Cr2Se3 in R-3, neutral O interstitial, 30-atom cell / DFT (LDA) (remark: doubtful: the average over energy may be far from the value at the Fermi level itself, and can even change the other way) / density of states within about 0.4 eV of the Fermi level 0.327 states/eV per atom
CsCl-type LiHg in Pm-3m, Y substituting for Li, 1 in 16 / DFT-PBEsol / density of states within about 0.4 eV of the Fermi level 0.342 states/eV per atom
TiSn2SSe5 in Cm / rev-vdW-DF2 / density of states within about 0.4 eV of the Fermi level 0.326 states/eV per atom
O4 Ta1 W1 in P-421m, substitutional Cl on the O site (next to 2 Ta and 1 W), site fraction 1/16 / DFT-PBE / density of states within about 0.4 eV of the Fermi level 0.342 states/eV per atom
Co1 Cu4 Ni1 in R-3m, substitutional Pt on the Ni site, site fraction 1/4 / DFT-PBEsol / density of states within about 0.4 eV of the Fermi level 1.050 states/eV per atom / spin polarisation near the Fermi level -47.70 % / net spin moment of the cell 6.404 μB / largest spin moment on one atom 1.479 μB
As1 Ga5 N2 P2 in Cm / DFT-PBE / density of states within about 0.4 eV of the Fermi level 0.030 states/eV per atom / energy of mixing from Ga5P4As and Ga5N4As in the Cm structure 78.95 meV/atom
Cr1 Mo1 O12 Re2 in I4/mmm / DFT (r2SCAN) / density of states within about 0.4 eV of the Fermi level 0.232 states/eV per atom
Hf2ZrCN2 in I4/mmm / DFT-PBEsol / density of states within about 0.4 eV of the Fermi level 0.230 states/eV per atom
Si4 Ta1 Ti1 in Amm2 / rev-vdW-DF2 / density of states within about 0.4 eV of the Fermi level 0.422 states/eV per atom
antiperovskite La3AlC / DFT (r2SCAN) / density of states within about 0.4 eV of the Fermi level 0.640 states/eV per atom
Ti2CoAl3 in P4mm / DFT-PBEsol / density of states within about 0.4 eV of the Fermi level 0.817 states/eV per atom
Sc5Si3 in P63/mcm / DFT (r2SCAN) / density of states within about 0.4 eV of the Fermi level 0.601 states/eV per atom